δ-uranic oxide, native O interstitial by r2SCAN with HSE06 band edges (remark: The perfect crystal gains by a distortion that a defect or a carrier set off in another calculation, so it is probably unstable at 0 K, and these numbers are for the undistorted form) → unpaired-electron count n_unp at a net charge of +2 0.00, unpaired-electron count n_unp at a net charge of +1 1, unpaired-electron count n_unp at a net charge of 0 0.00, unpaired-electron count n_unp at a net charge of -2 0.00
3C-SiC [F-43m], N on C's site next to P on Si's site by r2SCAN → pair binding energy ((N(C)–P(Si))^•• formed from N(C)^• + P(Si)^•, positive means attraction) -1.08 eV
rhombohedral Li7NbO6 [#146], Mg at the Li position, 3a position with (x, y, z) = (0, 0, 0) by r2SCAN with HSE06 band edges (remark: further charges may be stable; The perfect crystal gains by a distortion that a defect or a carrier set off in another calculation, so it is probably unstable at 0 K, and these numbers are for the undistorted form) → unpaired-electron count n_unp at a net charge of +1 0.00, unpaired-electron count n_unp at a net charge of 0 1
cubic PrNi4Cd(311) surface [#216], outermost layer Ni, subsurface Pr by r2SCAN → WF 3.5 eV
cubic Pb7SnTe8 [#225], Pb/Sn site exchange, charge: 0 by r2SCAN+rVV10 → formation energy of a close antisite pair 0.00 eV
orthorhombic Mg2AsN3 [#36], N antisite on the As site by r2SCAN with HSE06 band edges → E(-1/-2) - E_VBM 3.37 eV, E_CBM - E(-1/-2) 0.73 eV
orthorhombic Rb2AgVS4(011) surface [#70], outermost layer Rb, subsurface S, from the bulk band edges by HSE06 → ionization potential 4.5 eV
monoclinic C4H8CuN4O8(100) surface [#15], outermost layer H2O3, subsurface N and O, from the bulk band edges by r2SCAN+rVV10 → electron affinity χ 5.2 eV